rVV10 predicts that PS2 in No. 12 has a calculated smallest direct gap of 1.262 eV.